crystal; case; functional; remark; intensity-weighted centroid of the harmonic frequencies [cm-1]; harmonic freq. (deuterated, H → D) [cm-1]
α-quartz SiO2(0001) surface with 9.7 geminal silanols/nm²; band of the antisymmetric deformation of CH3 bonded to Si (6 modes per cell) at the reacting site after the step O-H* + SiMe3(NMe2) → O-SiMe3* + HNMe2, simulation cell of 1.4 nm²; r2SCAN+rVV10; "such values missed their lab check in r2SCAN+rVV10; the product may have lower forms"; 1454; 1049